Formula	Space group	Case	Theory	Remark	CQ(⁷³Ge) [MHz]	Voronoi atomic spin population ρ [electrons]
monoclinic zirconia	-	germanium substituting for zirconium neighboring titanium substituting for zirconium (GeZr–TiZr), charge +1, spin 1/2, about C1 symmetry, nucleus: Ge with 5 O at 1.86 to 1.97 Å, part of the defect, 2.82 Å from the atom with the most spin	PBEsol on HSE06 geometries	a lower, rearranged state exists	-22.8	-0.004
wurtzite aluminum nitride	-	germanium substituting for aluminum neighboring sulfur substituting for nitrogen (GeAl–SN), charge +1, spin 1/2, about Cs symmetry, nucleus: Ge with 3 N at 1.90 to 1.91 Å and 1 S at 2.34 Å, part of the defect and with the most spin	DD-PBE0 on HSE06 geometries	this charge is never the stable one	7.50	0.343
rutile germanium dioxide	-	scandium substituting for germanium (ScGe), charge 0, spin 1/2, about Cs symmetry, nucleus: Ge with 6 O at 1.88 to 1.91 Å, 4.32 Å from the atom with the most spin, mean of 2 alike	r2SCAN on HSE06 geometries	-	15.6	-0.001
carbon	Fd-3m	substitutional boron atom neighboring a substitutional germanium atom (BC–GeC), charge 0, spin 1/2, about C3v symmetry, nucleus: Ge with 3 C at 1.78 Å and 1 B at 1.86 Å, part of the defect, 1.86 Å from the atom with the most spin	r2SCAN on HSE06 geometries	-	-40.6	0.173